At the r2SCAN+rVV10 level, trigonal Ag3 Ga2 P3 (space group P3, #143) shows a net magnetic moment of 0.00 μB per atom.
At the r2SCAN+rVV10 level, Bi2WO6 (space group Fmm2) shows a net magnetic moment of 0.00 μB per atom.
According to DFT-r2SCAN, orthorhombic Fe1 Mn1 Sc1 (space group Cmcm, #63) has a net magnetic moment of 0.53 μB per atom.
At the DFT-r2SCAN level, orthorhombic Al1 H1 O2 (space group Pca2$_{1}$, #29) shows a net magnetic moment of 0.00 μB per atom.
At the rev-vdW-DF2 level, monoclinic Ba1 Cs2 Se5 Ti1 (space group P2$_{1}$, #4) shows a net magnetic moment of 0.00 μB per atom.
According to DFT-PBEsol, cubic Co1 Pd2 Sb1 (space group Fm-3m, #225) (remark: the magnetic order is undecided) has a net magnetic moment of 0.41 μB per atom.
According to DFT-PBEsol, rhombohedral Be1 Co7 Si3 (space group R3m, #160) (remark: the magnetic order is undecided) has a net magnetic moment of 0.42 μB per atom.
According to r2SCAN+rVV10, Sb2SiSe5 (space group P21/m) has a net magnetic moment of 0.00 μB per atom.